Computed values

Crystal	System	Functional	Remark	Transition level below conduction band (+1/-1) [eV]
one N atom replacing one O atom in a-InGaZnO$_{4}$ at a reduced density of 4.75 g/cm³	at an O site originally bonded to Ga at 1.81 Å, In at 2.05 Å, In at 2.21 Å	HSE06 hybrid DFT	a learned potential made the glass; not checked against measurements, and a related check on crystals missed; the RPA puts such levels lower in energy; one site in one model; may include the glass's own relaxation	1.24